Simulation summary

Crystal & System & Method & Remark & Result \\
\hline
clean As-terminated Si(001)-(2×1) & neutral Ga atom on Si's site, periodic surface cell, 2.36 nm² & r2SCAN+rVV10 & includes a rearrangement of the surface & mean nearest-neighbour Ga–host distance in the third atomic layer, below a dimer row 2.37 Å \\
Si(001)-2x1:Br & neutral Ga atom on Si's site, periodic surface cell, 2.36 nm² & r2SCAN+rVV10 & - & mean bond length ⟨d(Ga–host)⟩ for Ga at a site in the 6th atomic layer 2.38 Å; mean nearest-neighbour Ga–host distance in the ninth atomic layer 2.38 Å; mean gallium–host bond length in the top atomic layer without the Br on that site 2.38 Å \\